{"formula": "AgNCO", "sg": "Cm", "xc": "r2SCAN", "remark": "doubtful: it includes the strain energy of another functional's geometry", "relative energy vs. Cmcm ordering [meV per atom]": 30.37}
{"formula": "Ru3NbTa", "sg": "I4mm", "xc": "BEEF-vdW", "remark": "doubtful: it includes the strain energy of another functional's geometry", "relative energy vs. Cmcm ordering [meV per atom]": -0.692}
{"formula": "CuInTlCl2Br2", "sg": "Cmmm", "xc": "SG4", "remark": "doubtful: it includes the strain energy of another functional's geometry", "relative energy vs. Cmcm ordering [meV per atom]": 0.770}
{"formula": "ordered Ba0.5Sr0.5Ga", "sg": "C2", "xc": "AM05", "remark": "doubtful: it includes the strain energy of another functional's geometry", "relative energy vs. Cmcm ordering [meV per atom]": 2.231}
{"formula": "Ba3ScAlO6", "sg": "I4mm", "xc": "r2SCAN", "relative energy vs. Cmcm ordering [meV per atom]": 48.80}